Computed values

With LAK ΔSCF on r2SCAN geometries, we obtain for an In atom (with a share of the trapped electrons; neighbours O at 2.20, 2.22 and 2.22 Å; nearest metal In at 3.24 Å; 2.84 Å from the defect) at interstitial H (charge -1; as a hydroxyl; nearest metals Zn at 2.6 Å, In at 2.8 Å, In at 2.8 Å, Zn at 2.9 Å and Zn at 3.1 Å) in amorphous InGaZnO4 of low density (4.75 g/cm³) (remark: not checked against measurements; a learned potential made the glass; it may ionize in a larger cell; metals trap two of the electrons, and in HSE06 such forms are almost never as stable as charge +1; without the cell's charged background, about 0.2 eV higher per unit of positive charge) a core-level In 3d binding-energy shift (relative to its element's mean in the defect-free film) of -1.47 eV.